Computed values

We ran binary-encounter-Bethe (BEB) theory on Hartree-Fock orbitals with an ωB97M-V threshold on gaseous GeHMe3 (name: trimethylgermane) (remark: not checked against measurements) and found that its total electron-impact ionization cross section at 12 eV is 0.479 Å², its total electron-impact ionization cross section at 15 eV is 1.67 Å², its total electron-impact ionization cross section at 20 eV is 4.82 Å², its total electron-impact ionization cross section at 30 eV is 9.13 Å², its total electron-impact ionization cross section at 50 eV is 12.4 Å² and its total electron-impact ionization cross section at 70 eV is 12.9 Å². When gaseous RhCl2 (name: rhodium dichloride) is calculated with binary-encounter-Bethe (BEB) theory on Hartree-Fock orbitals with an ωB97M-V threshold (remark: not checked against measurements; Hartree-Fock's electronic state may differ from DFT's), the total electron-impact ionization cross section at 12 eV is 0.198 Å², the total electron-impact ionization cross section at 15 eV is 1.51 Å², the total electron-impact ionization cross section at 20 eV is 4.02 Å², the total electron-impact ionization cross section at 30 eV is 7.38 Å², the total electron-impact ionization cross section at 50 eV is 10.1 Å² and the total electron-impact ionization cross section at 70 eV is 10.6 Å².